CsTaCl6 (R-3) by rev-vdW-DF2 => density 3.82 g/cm³, energy above competing phases 7 meV/atom
Cs2AgPbF6 (Fm-3m) by r²SCAN => density 5.90 g/cm³, cohesive energy 3.63 eV/atom, states at Fermi level 0.157 per eV per atom
Sr2BN2Cl (R-3m) by r2SCAN+rVV10 => density 3.39 g/cm³, energy above competing phases -20 meV/atom, cohesive energy 5.27 eV/atom [observed: Sr2BN2Cl (orthorhombic): density = 3.48 g/cm³ (X-ray density)]
AgFeOBr2 (Pmmn) by r2SCAN+U+rVV10 => density 5.63 g/cm³, energy above competing phases 51 meV/atom